SevenNet-l3i5 (machine-learned potential) run on InAgCs₂Br₆ (P4/mmm) finished: formation energy per atom = -1.23 eV/atom
MACE-MPA-0 (machine-learned potential) run on TiZrCa₂O₆ (Pmm2) finished: formation energy per atom = -3.27 eV/atom
WC run on Ga3P2As (P3m1) finished: formation energy per atom = -0.35 eV/atom
PET-OMat-S (machine-learned potential) run on Cu₆NBr₃ (Fm3̄m) finished: formation energy per atom = 0.20 eV/atom
PBE+U run on VPt₃O₄F₃ (R3) finished: formation energy per atom = -1.27 eV/atom
optB88-vdW run on Pt₂CoFe (P4/mmm) (remark: doubtful: it includes the strain energy of another functional's geometry) finished: formation energy per atom = -0.12 eV/atom
rSCAN run on Zr₅CN₄ (R3̄m) (remark: doubtful: it includes the strain energy of another functional's geometry) finished: formation energy per atom = -1.83 eV/atom
r2SCAN meta-GGA run on GaBC (P-6m2) finished: formation energy per atom = 0.26 eV/atom
PET-OMAD-S (machine-learned potential) run on In₄GaAs₅ (Cm) finished: formation energy per atom = -0.21 eV/atom
SevenNet-0 (machine-learned potential) run on InScSi₂O₇ (C2) finished: formation energy per atom = -2.74 eV/atom
SevenNet-0 (machine-learned potential) run on AlInZn₃O₆ (R3m) finished: formation energy per atom = -1.65 eV/atom
DFT-LDA run on In₂CuNi (P2/m) finished: formation energy per atom = -0.11 eV/atom